Simulation summary

DFT-PBEsol predicts that ordered Sn0.5Ge0.5InP2 (Fmm2) (+3% (001) biaxial strain) has an average DOS within approximately ±0.2 eV of the Fermi level of 0.138 states/eV per atom, a ΔE vs. the undeformed cell of 10.31 meV atom⁻¹ and a mean in-plane stress (negative in compression) of 2.257 GPa.

RS-DDH gives post-aragonite calcium carbonate (Pmmn) a calculated band gap of 7.6 eV.

DFT-PBEsol predicts that CdGeO3 (cadmium metagermanate) (R-3c) (under 20 GPa) has a hole eff. mass (directional harmonic avg.) of 1.842 m0.

DFT (r2SCAN) gives Re1 S2 Se2 W1 (Pm) an average DOS within approximately ±0.4 eV of the Fermi level of 0.155 states/eV per atom.